DFT results

With PBEsol, we obtain for Si: silicon with 1 O and 3 H added, in charge state −1, structure 75ef73 an energy relative to the starting structure of -0.49 eV.